Computed values

Ti4Ni4In2BiSb (I-4), (001) biaxial strain, ε = -1% / GGA-PBEsol / energy relative to the unstrained structure 2.762 meV atom⁻¹ / average of the two in-plane principal stresses (tension taken as positive) -2.616 GPa
BeO (I4/m) / r2SCAN meta-GGA / cell parameter a 6.786 Å / cell parameter along the c axis 2.763 Å / density ρ 2.611 g cm⁻³ / mean distance to the closest neighbouring atom 1.582 Å [measured: BeO (P63mc): density = 3 g/cm³ (fiber)]
AcRhH6 (R-3m) / TASK / electron band mass 0.50 mₑ
Be2STe (I-42d) / GGA-PBEsol (remark: without LO-TO splitting) / highest phonon wavenumber at q = 0 (without LO–TO splitting) 595 1/cm
MnCu8 (I4/mmm), keeping the MnPt8 lattice / r2SCAN meta-GGA / mean distance to the closest neighbouring atom 2.702 Å / average nearest-neighbor distance at the 12-coordinate Cu site 2.771 Å
CsAgSe (P4/nmm) / SG4 / Hill-averaged shear modulus G_H 11.45 GPa / modulus of elasticity (Hill average) 28.65 GPa / C11 44.93 GPa / C12 5.84 GPa / C13 13.39 GPa
Ta2Nb2GeSi (P4mm) / vdW-DF3-opt1 (remark: doubtful: it includes the strain energy of another functional's geometry) / formation energy from the elements -0.35 eV/atom
Ba2Sr2Mg4SiGe3 (I4mm) / PET-OMat-S (machine-learned potential) / v_t (polycrystal) 2.575 km/s / Debye characteristic temperature from elastic data 278.9 K
Cd3ZnSe3Te (Cm), -0.75% uniaxial strain along [100] / MACE-MPA-0 (machine-learned potential) / lowest zone-center optical phonon frequency (negative if imaginary) 32.66 1/cm
SrCaAgSb (F-43m) / HSE06 hybrid DFT / formation energy from the elements -0.73 eV/atom
Pb2AlTaO6 (P4/mmm) / HSE06 hybrid DFT / average volume per atom 12.2 A^3/atom
K2TiCl2I4 (C2/m), keeping the K2HfCl2I4 lattice / HSE06 hybrid DFT (remark: without LO-TO splitting) / highest phonon wavenumber at q = 0 (without LO–TO splitting) 360 1/cm
A15 Nb3Sn (Pm-3n), -1% uniaxial strain along [111] / GGA-PBEsol (remark: without LO-TO splitting) / highest phonon wavenumber at q = 0 (without LO–TO splitting) 209 1/cm
In3GaSe2S2 (R3m) / rev-vdW-DF2 / hole effective mass m_h* harmonically averaged over directions 0.185 mₑ
B2PN (I-42d) / GLLB-SC / calculated minimum direct energy gap 3.614 eV
Ti3Ir (Fm-3m) / HSE06 hybrid DFT / bulk modulus B_0 190 GPa